Computed values

Crystal, Symmetry, Case, Functional, Remark, Result
ZrPbO₃, Amm2, -, r2SCAN+SOC, -, calculated band gap 2.86 eV
LiAgAlInS4, I-4, +0.75% shear strain between [001] and [100], hybrid DFT (HSE06), doubtful, hole mass (harmonic mean over directions) 1.482 m_e